First-principles data

[revTPSS] monoclinic PNO in Cc, +3% biaxial strain in the (001) plane, other dimensions held: calculated min. direct gap = 5.459 eV